Calculated properties

| Compound | Space group | Theory | Result | experiment |
|---|---|---|---|---|
| orthorhombic Cs1 Ga1 O2 | Fmm2, orthorhombic | r2SCAN+U | magnetization M 0.00 μ_B/atom | - |
| orthorhombic O3 Pb1 Rb2 | Cmc21, orthorhombic | r2SCAN | mass density 5.77 g/cc; energy above the convex hull of competing phases -57 meV per atom; cohesive energy of the solid 3.49 eV/atom | O3 Pb1 Rb2 (Pnma): density 5.69 g/cm³ (directly measured, not X-ray density) |
| Sc2V7O10 | P-1 | r2SCAN+U | mass density 5.00 g/cc | - |
| orthorhombic B4 Ni1 Np1 | Pbam, orthorhombic | r2SCAN | enthalpy of formation -0.50 eV/atom | - |
| hexagonal B1 Ni1 | P63/mmc, hexagonal | PBE | shear modulus 71 GPa; Young's modulus of elasticity 195 GPa | - |
| monoclinic Ge1 Ni1 O4 Rb1 | P21/m, monoclinic | r2SCAN | calculated E_g (direct) 0.70 eV | - |
| orthorhombic Ni1 Si6 Ti2 | Cmmm, orthorhombic | r2SCAN | magnetization M 0.00 μ_B/atom | - |
| orthorhombic Ag1 F7 Hg1 Na2 | Imma, orthorhombic | r2SCAN | maximum local moment m_max 0.81 Bohr magnetons; magnetisation μ_0M 0.00 T; energy of the lowest non-ferromagnetic order relative to the ferromagnetic state -93 meV per magnetic atom | - |
| rhombohedral F6 Ga1 Mg1 Na2 | R-3, rhombohedral | r2SCAN+U | maximum local moment m_max 0.26 Bohr magnetons; magnetisation μ_0M 0.00 T; energy of the lowest non-ferromagnetic order relative to the ferromagnetic state -36 meV per magnetic atom | - |
| orthorhombic O5 Pb3 V1 | Cmcm, orthorhombic | r2SCAN+U | atomic volume 17.1 Å³ per atom | - |
| monoclinic K1 O8 P2 Ta1 | C2/m, monoclinic | HSE06 | calculated E_gap 5.02 eV | - |
| NaScS2 | R-3m | an optimally tuned hybrid (PBE-based) | excess of the minimum direct energy gap over E_g as predicted by the optimally tuned hybrid 0.99 eV; tuned fraction of short-range exact exchange 31.7 %; WF spread Ω for the orbital used to tune the hybrid 2.16 Å² | - |